Crystal, Symmetry, Functional, Remark, Maximum zone-center phonon frequency (no LO-TO splitting) [cm⁻¹]
CsNaLiNiO2, I-4m2, DFT (r2SCAN), without LO-TO splitting, 620
Ca4RhAl3, "Pmm2, orthorhombic", SevenNet-l3i5 (machine-learned potential), without LO-TO splitting, 324
Sc5Al3, "P4/mmm, tetragonal", MACE-MPA-0 (machine-learned potential), without LO-TO splitting, 267
In4Ga3P3As4, "R3m, rhombohedral", PET-OMat-S (machine-learned potential), without LO-TO splitting, 340
Ag2SnBi, P3m1, SevenNet-l3i5 (machine-learned potential), without LO-TO splitting, 165
NiAu2, C2/m, MACE-MPA-0 (machine-learned potential), without LO-TO splitting, 198
Be2Mg3Se2Te3, "R3m, rhombohedral", PET-OMat-S (machine-learned potential), without LO-TO splitting, 475
Bi2AsTe, "R-3m, rhombohedral", DFT-PBEsol, without LO-TO splitting, 138
Hg2Zn2SeTe3, "P-4m2, tetragonal", DFT-PBEsol, without LO-TO splitting, 187
C18H10Cl2N2O4, "P21/c, monoclinic", rVV10, without LO-TO splitting, 3144
ZrPdGe, "P-6m2, hexagonal", hybrid DFT (HSE06), without LO-TO splitting, 238
TaRuNiSi3, "R3m, rhombohedral", PET-OMat-S (machine-learned potential), without LO-TO splitting, 324